Simulation summary

Crystal; Case; Theory; Remark; Result
amorphous InGaZnO4 of low density (5.53 g/cm³); Ga atom (bonded to 4 O at 1.79 to 1.86 Å), defect-free, quenched sample 7; LAK on r2SCAN geometries; "such values missed their lab check; a learned potential made the glass; the sign means little, as η is near 1"; ⁷¹Ga NMR quadrupolar coupling parameter C_Q 18.6 MHz
amorphous Ga2O3; Ga atom (bonded to 5 O at 1.83 to 2.05 Å), quenched structure 4, no defects; r2SCAN meta-GGA; "such values missed their lab check; a learned potential made the glass"; "⁷¹Ga NMR quadrupolar coupling parameter C_Q 9.7 MHz; electric field gradient asymmetry parameter 0.52"
amorphous indium gallium zinc oxide with an atomic ratio of In:Ga:Zn = 1:3:2; "Ga atom (bonded to 4 O; 3.71 Å from the defect) at interstitial H (charge +1; as a hydroxyl; nearest metals Ga at 2.4 Å, Zn at 2.5 Å, Ga at 2.9 Å, In at 3.0 Å and In at 3.0 Å)"; LAK on r2SCAN geometries; "such values missed their lab check; a learned potential made the glass"; ⁷¹Ga NMR quadrupolar coupling parameter C_Q -14.3 MHz